{"formula": "AlN₇Sc₄Y₂", "sg": "Imm2", "xc": "revPBE", "remark": "doubtful: it includes the strain energy of another functional's geometry", "ΔEf [eV/atom]": -1.73}